Simulation summary

With transition-state theory on r²SCAN+rVV10, we obtain for a single Al adatom at a B-type step on Al(111) with 50% Mg in the edge row, at every other site (remark: this method missed its lab check on barriers; the added element's arrangement is assumed; the prefactor is assumed, and may be tenfold off; only a scale, as the barrier is under 3 kT) a kex,down per path (T = 25 °C) of 8.5e+11 s⁻¹, a kex,down per path (T = 100 °C) of 1e+12 s⁻¹, a kex,down per path (T = 250 °C) of 1.3e+12 s⁻¹ and a kex,down per path (T = 400 °C) of 1.5e+12 s⁻¹.
With transition-state theory on r²SCAN+rVV10 with PBEsol's prefactor, we obtain for a single Zr adatom at a type-A step edge (square microfacet) of Ru(0001) (remark: this method missed its lab check on barriers; the slab's magnetism may be an artefact; the prefactor is assumed, and may be tenfold off) a kex,down per path (T = 25 °C) of 1.8e+06 s⁻¹, a kex,down per path (T = 100 °C) of 3.1e+07 s⁻¹, a kex,down per path (T = 250 °C) of 7.7e+08 s⁻¹ and a kex,down per path (T = 400 °C) of 4.6e+09 s⁻¹.
With transition-state theory on r²SCAN+rVV10 with RPBE's prefactor, we obtain for a single Fe adatom at a type-A step edge (square microfacet) of Co(0001) (remark: this method missed its lab check on barriers; the prefactor is assumed, and may be tenfold off) a kex,down per path (T = 25 °C) of 7700 s⁻¹, a kex,down per path (T = 100 °C) of 390000 s⁻¹, a kex,down per path (T = 250 °C) of 3.4e+07 s⁻¹ and a kex,down per path (T = 400 °C) of 4.1e+08 s⁻¹.